First-principles data

* initially bare monoclinic HfO2(-111), then modified (added HF: 1.5 per nm²), recoil ejection of F from the surface, kick along the outward normal to the F atom, which has 1 F-Hf bond to the surface and lies 0.07 Å below the highest atom, 1.31 nm² cell at 0 K, one trajectory after a recoil of 8.014 eV: r2SCAN molecular dynamics force on F at 6.14 fs (positive back toward the surface) 2.94 eV/Å, force on F at 12.94 fs (positive back toward the surface) 2.34 eV/Å, force on F at 19.26 fs (positive back toward the surface) 1.78 eV/Å, force on F at 27.61 fs (positive back toward the surface) 1.19 eV/Å, force on F at 36.56 fs (positive back toward the surface) 0.82 eV/Å, force on F at 45.56 fs (positive back toward the surface) 0.59 eV/Å
* oxygen vacancy near the a-La<sub>2</sub>O<sub>3</sub>/a-HfO<sub>2</sub> interface, a-HfO<sub>2</sub> side, 4.3 Å from interface 1, site with 3 Hf nearest neighbors: hybrid DFT (HSE06) (remark: one site in one model; shallow levels aren't counted; a nearby site is lower; a lower state of another sort isn't counted; includes a wider rearrangement of the stack; a lower structure may be missing) stable charge state q at E<sub>F</sub> = E<sub>V</sub> (amorphous La<sub>2</sub>O<sub>3</sub>) 2 e, charge state of lowest formation energy at the conduction band minimum of amorphous La<sub>2</sub>O<sub>3</sub> 0.00 e
* single He atom inserted into amorphous Ta<sub>4</sub>N<sub>5</sub>, in one cell, at the most stable site, with nearby atoms N 2.39, N 2.48, N 2.50, N 2.51, N 2.52, Ta 2.57, Ta 2.93, Ta 2.96, Ta 3.08, Ta 3.24 Å away, without zero-point energy: RPBE on rescaled r2SCAN geometries (remark: not checked against measurements; a learned potential made the glass) E<sub>sol</sub> at the most favorable site per atom, from gaseous He 0.78 eV
* uncovered monoclinic ZrO<sub>2</sub> (001), etch step CHF3(g) → CF2 (near the surface, with no covalent bond to it) + F (on 2 Zr) + H (on 1 O) (CHF3 breaking its C-F bond), cell area 1.07 nm²: ωB97M-V//r2SCAN+rVV10 (remark: not checked against measurements; other bonds change too; the surface is metastable, as it has a lower form) ΔE‡ relative to the adsorbed state 0.82 eV, transition-state energy vs. reactants at infinite separation 0.17 eV, reverse barrier 0.78 eV, effective activation energy E<sub>a</sub>,eff (largest uphill climb from any state to a later one) 0.82 eV
* gaseous CuF(OH), name: fluoro(hydroxo)copper: binary-encounter-Bethe (BEB) theory on G0W0 levels//ωB97X-D3(BJ) (remark: not checked against measurements) electron-impact TICS at 100 eV 6.36 Å², electron-impact TICS at 200 eV 6.08 Å², electron-impact TICS at 500 eV 4.29 Å², electron-impact TICS at 1000 eV 2.83 Å²
* cubic scandium(III) oxide [Ia-3], complex formed by substitutional fluorine on the oxygen site and substitutional fluorine on the oxygen site, charge -2, atom: Sc with 4 O at 2.05 to 2.27 Å and 1 F at 2.13 Å, 1.9 Å from the defect: PBEsol ΔSCF on r2SCAN geometries (remark: such values missed their lab check, which had only other elements) Sc 2p binding energy shift with respect to the corresponding site in the pristine bulk -2.70 eV, ΔE<sub>B</sub>(Sc 2p) relative to the perfect-crystal Sc site average -2.72 eV
* wurtzite gallium mononitride [P6<sub>3</sub>mc], complex formed by the fluorine interstitial and the fluorine interstitial, charge -1, Cs symmetry, local vibrational mode: the highest of 4 found about its light atoms, in a phonon gap: DFT (r2SCAN) (remark: its lab check passed, but had no case like this) harmonic ¹⁴N → ¹⁵N isotope shift for an N atom 2.29 Å from the defect F atom -8.8 cm^-1
* diamond cubic elemental silicon [Fd-3m], complex formed by the chromium interstitial and a substitutional zinc impurity, most stable configuration of each charge state: DD-r2SCAN lowest principal value of the elastic dipole tensor for q = +1, E<sub>F</sub> = E<sub>VBM</sub> (positive = expansive) 2.5 eV, middle principal elastic dipole moment at charge +1, Fermi level at VBM (sign convention: positive expands the crystal) 2.5 eV, P<sub>1</sub> in the +1 charge state for E<sub>F</sub> = E<sub>v</sub> (elastic dipole principal values ordered P<sub>1</sub> ≥ P<sub>2</sub> ≥ P<sub>3</sub>, positive for dilatation of the crystal) 10.6 eV
* indium gallium zinc oxide (InGaZnO<sub>4</sub>) [P2/m], complex formed by the fluorine interstitial and substitutional aluminum on the gallium site, ordered cations, spin moment of 2 μB in the +1 charge state and 1 μB in the 0 charge state: DFT (r2SCAN) (remark: the same atoms are lower as another defect; one charge would lose its carrier to a band; from an extrapolated curve; such values missed their lab check) ΔE<sub>rel</sub> at q = +1, initial geometry q = 0 0.31 eV, Huang–Rhys factor in charge state +1, starting from the geometry of charge state 0 6.3
* C54 TiSi<sub>2</sub> (113) twin boundary with Co substituting for Ti, 2.79 nm⁻² solute, setting a < b < c: LAK + Landauer transport (remark: the same calculation in r2SCAN missed its lab check on pure metals' clean boundaries; the solute changed the boundary's structure; may not be converged) segregation-induced change in GB specific resistance 0.23 fΩ m², ASR (area-specific resistance) 1.89 fΩ m², ⟨R⟩, average electron reflection probability 53.4 %, specific Landauer conductance (per unit area) 0.2817 ×10¹⁵ S/m²
* adsorbed Si<sub>3</sub>H<sub>8</sub> on iPr-dad-precovered (0.6 nm⁻²) Co/Si-terminated CoSi(100), 1.56 nm² cell, iPr-dad: 1,4-diisopropyl-1,4-diazabutadiene: RPBE//rev-vdW-DF2 (remark: the same calculation in rev-vdW-DF2 missed its lab check on clean surfaces; an adsorbate has partly split; an adsorbed state may be short-lived; it may split as it lands) adsorption energy ΔE<sub>ads</sub> (exothermic negative) -1.84 eV
* gaseous PtO2, name: platinum dioxide: G0W0@ωB97X-D3(BJ)//ωB97X-D3(BJ) (remark: not checked against measurements) binding energy of occupied level 7 counted down from the HOMO, degenerate levels counted once 29.4 eV, binding energy of occupied level 8 counted down from the HOMO, degenerate levels counted once 31.6 eV
* 4H-carborundum [P6<sub>3</sub>mc], complex formed by the hydrogen interstitial and substitutional arsenic on the silicon site, Si k-site, spin moment 0 μB at q = +2, 1 μB at q = +1, not the ground-state structure at q = +2 but a metastable one: DD-r2SCAN (remark: one charge is never the lowest (negative U); the pair isn't bound at some charges; such values missed their lab check) vertical absorption energy for exciting an electron from the defect at charge +1 to the conduction band 3.10 eV, vertical photoluminescence energy for hole capture at charge +1 0.40 eV
* the gas-phase dissociative electron attachment e⁻ + NbEtCl4 → NbEtCl3 + Cl⁻: CCSD(T)//ωB97X-D3(BJ) (remark: not checked against measurements; some of this molecule's thresholds have a large triples correction) 0 K thermochemical limit for the reaction -0.32 eV
* beta-trisilicon tetranitride, complex formed by substitutional magnesium on the silicon site and substitutional aluminum on the silicon site, most stable configuration of each charge state: hybrid DFT (HSE06) (remark: not checked against measurements) (0/1-) CTL above the VBM 0.53 eV, pressure coefficient of the (0/-1) charge transition level with respect to the valence band edge 0 meV/GPa, pressure coefficient of E<sub>C</sub> − ε(0/-1) 14 meV/GPa
* WF<sub>6</sub>/TiO<sub>2</sub>-terminated tetragonal SrTiO<sub>3</sub>(001) (clean), undissociated, 0.83 molecules/nm²: r2SCAN+rVV10 (remark: the real surface's reconstruction is left out; at best metastable, as a reacted form is lower in r2SCAN+rVV10) substrate deformation energy E<sub>def</sub>,sub 2.01 eV, deformation energy of the adsorbate 3.68 eV, interaction energy between the deformed adsorbate and the deformed surface -8.23 eV, nonlocal correlation contribution to the adsorption energy (dispersion) -0.43 eV
* GaAs(100)-(2×2), ending in As-S pairs, recoil ejection of AsS from the surface, kick along the outward normal to the group AsS as a whole with ligands that it shared with its neighbours, which has 2 As-Ga and 2 S-Ga bonds to the surface and whose As is outermost, 1.28 nm² cell at 0 K, one trajectory after a recoil of 7.787 eV: r2SCAN molecular dynamics net rise of the AsS over the first 15.08 fs 0.550 Å, net rise of the AsS over the first 31.75 fs 1.07 Å, net rise of the AsS over the first 52.81 fs 1.58 Å, net rise of the AsS over the first 78.18 fs 2.03 Å, net rise of the AsS over the first 112.15 fs 2.53 Å, net rise of the AsS over the first 150.37 fs 3.01 Å
* initially bare α-Al2O3(0001), after replacing 2.9 O per nm² by 2 Br each, 1.37 nm² cell: RPBE//r2SCAN+rVV10 (remark: a rebuilt layer, which a real surface needn't reach) change in the vacuum level from the unmodified surface, with potentials aligned deep in the slab 1.89 eV
* wurtzite aluminium nitride [P6<sub>3</sub>mc], complex formed by substitutional titanium on the aluminum site and substitutional hafnium on the aluminum site, charge -1, spin 3/2, about C1 symmetry, nucleus: Al with 4 N at 1.82 to 1.91 Å, 3.18 Å from the atom with the most spin: r2SCAN on HSE06 geometries (remark: the ground state is unsure; the isotropic part lacks core polarization) ²⁷Al Fermi contact coupling A<sub>iso</sub> 12.8 MHz, b(²⁷Al) = (A<sub>∥</sub> − A<sub>iso</sub>)/2 0.72 MHz
* pristine (010) facet of Pnma NiSi (smallest lattice constant b), C atom (bonded to 2 H, N and C; one of 4 alike) of intact adsorbed Hf(NEtMe)4, surface coverage 0.44 nm⁻²: r2SCAN ΔSCF on r2SCAN+rVV10 geometries (remark: its lab check passed, but had no case like this; the thin slab distorts; the surface is metastable, as it has a lower form; the hole is probably overscreened in this small cell; a charge-transfer final state, so the main line may lie higher) C 1s BE (vs. E<sub>F</sub>, one-point calibration to experiment) 286.41 eV
* pristine Ir(111), Cl atom (in Cl4Ta; bonded to Ta, and to Ir of the surface; one of 3 alike) of the adsorbed product of the step TaCl5 → TaCl4* + Cl*, surface coverage 0.98 nm⁻²: RPBE ΔSCF on r2SCAN+rVV10 geometries (remark: not checked against measurements; the product may have lower forms) ΔE<sub>B</sub>(Cl 2p3/2) + Φ(adsorbate-free surface), relative to the average over 5 Cl bonded to Ta in gaseous TaCl<sub>5</sub> -1.79 eV
* gold dialuminide (AuAl<sub>2</sub>) [Fm-3m], substitutional scandium on the gold site, rich limits from the elemental reference phases or the onset of spontaneous vacancy formation, neglecting secondary compound phases: RPBE on r2SCAN geometries (remark: not checked against measurements) heat of solution of bulk scandium at the Au-rich limit 2.91 eV, heat of solution of bulk scandium at the Al-rich limit 1.66 eV
* HfZrO4 [Pc], N on O's site next to Si on Hf's site, polar orthorhombic phase, Hf and Zr in alternate (001) planes, charge +3, at a 3-fold site of O, C1 symmetry: PBEsol at r2SCAN's lattice average N–O bond length over 2 bonds to the defect N 1.451 Å, average Si–O bond length over 2 bonds to the defect Si 1.717 Å
* bare Pt(111) surface, band of the antisymmetric Pt-O stretch of O bonded to three Pt (2 modes per cell) at the reacting site after the step RuO4 → RuO3* + O*, simulation cell of 1.1 nm²: rev-vdW-DF2 (remark: the product may have lower forms) average length of the bonds undergoing the stretching vibration 2.049 Å
* a-InGaZnO (In:Ga:Zn = 2:1:1), O atom (bonded to 3 In and 1 Ga; 3.77 Å from the defect) at an O vacancy holding two H (charge 0; as two H on metals; the missing O was bonded to 3 In; nearest metals In at 1.9 Å, In at 2.1 Å, In at 2.3 Å, In at 3.1 Å and Ga at 3.4 Å): LAK on r2SCAN geometries (remark: such values missed their lab check; a learned potential made the glass) C_Q (e²qQ/h) of ¹⁷O 1.66 MHz
* alpha-calcium difluoride, complex formed by interstitial fluorine and substitutional yttrium on the calcium site, most stable configuration of each charge state: hybrid DFT (HSE06) (remark: the supercell may bias an open shell's anisotropy; not checked against measurements) lowest principal value of the elastic dipole tensor for q = +1, E<sub>F</sub> = E<sub>VBM</sub> (positive = expansive) 1.9 eV, middle principal elastic dipole moment at charge +1, Fermi level at VBM (sign convention: positive expands the crystal) 4.4 eV, P<sub>1</sub> in the +1 charge state for E<sub>F</sub> = E<sub>v</sub> (elastic dipole principal values ordered P<sub>1</sub> ≥ P<sub>2</sub> ≥ P<sub>3</sub>, positive for dilatation of the crystal) 4.4 eV
* amorphous GaZnO_x (Ga/Zn = 2/1), Ga atom (with a share of the trapped electrons; neighbours O at 1.84, 1.95 and 2.07 Å; nearest metal Ga at 2.64 Å; 1.54 Å from the defect) at an O vacancy (charge 0; the missing O was bonded to 3 Ga; nearest metals Ga at 1.4 Å, Ga at 1.5 Å, Ga at 2.8 Å, Ga at 3.4 Å and Ga at 3.6 Å): r2SCAN ΔSCF (remark: not checked against measurements; a learned potential made the glass; includes a lasting rearrangement of the glass) XPS chemical shift ΔE<sub>b</sub> of the Ga 2p level relative to its mean in the defect-free film -0.42 eV
* GaN:Ti (P63mc, [Ti] = 2.7×10²¹ cm⁻³, 6.25% of Ga sites), neutral dopants repeated periodically, r2SCAN lattice constants of the undoped host, site symmetry m (C<sub>s</sub>), SOC neglected: TASK on r2SCAN geometries (remark: not checked against measurements; another form is close in energy, and other methods may prefer it; dopant states pin the Fermi level, so the carrier count is an estimate) Ē(third-lowest majority-spin Ti d level, CB) − E<sub>VBM</sub> 5.15 eV, bottom of the third-lowest majority-spin Ti d level in the conduction band (above the valence band edge) 4.61 eV, top of the third-lowest majority-spin Ti d level in the conduction band (above the valence band edge) 5.66 eV, third-lowest majority-spin Ti-d level occupancy in the conduction band 0.0 %, share on Ti of the third-lowest majority-spin Ti d level in the conduction band 62 %
* the product complex of the gas-phase protolysis Rh(CH2CHCH2)(CO)2 + PH3 → Rh(PH2)(CO)2 + CH3CHCH2, singlet: r2SCAN-D4//ωB97X-D3(BJ) (remark: not checked against measurements) relative enthalpy ΔH at 298 K (isolated reactants taken as zero) -44.1 kJ/mol
* gas-phase oxidative addition Rh(acac)(cod) + CH4 → RhH(acac)(CH3)(cod), acac: acetylacetonate, cod: 1,5-cyclooctadiene: transition-state theory with Eckart tunneling on PW6B95-D3(BJ)//ωB97X-D3(BJ) (remark: the same calculation in ωB97M-V missed its lab check on rates; may be far slower at low pressure) common logarithm of the high-pressure limiting rate coefficient in cm³ molecule⁻¹ s⁻¹ at 100 °C -36.7, common logarithm of the high-pressure limiting rate coefficient in cm³ molecule⁻¹ s⁻¹ at 200 °C -31.6, common logarithm of the high-pressure limiting rate coefficient in cm³ molecule⁻¹ s⁻¹ at 300 °C -28.3, common logarithm of the high-pressure limiting rate coefficient in cm³ molecule⁻¹ s⁻¹ at 400 °C -25.9
* CH<sub>3</sub>OH(ad) → CH<sub>3</sub>O(ad) + H(ad) on Cp/Ru(0001) (Cp precoverage 1.9 × 10¹⁴ cm⁻²), A = 1.59 nm²: r2SCAN+rVV10//rev-vdW-DF2 (remark: the same calculation in rev-vdW-DF2 missed its lab check on clean surfaces' barriers) reaction barrier measured from the adsorbed reactant 0.54 eV, reverse E<sub>a</sub> relative to isolated adsorbed products 1.30 eV
* a-InGaZnO (In:Ga:Zn = 10:1:1), O atom (bonded to 3 In; 3.62 Å from the defect) at interstitial H (charge -1; as a hydroxyl; nearest metals In at 2.5 Å, In at 2.7 Å, In at 2.8 Å, Ga at 2.8 Å and Ga at 2.9 Å): HSE06 on r2SCAN geometries (remark: such values missed their lab check; a learned potential made the glass; it may ionize in a larger cell; metals trap two of the electrons, and in HSE06 such forms are almost never as stable as charge +1) C_Q (e²qQ/h) of ¹⁷O 6.06 MHz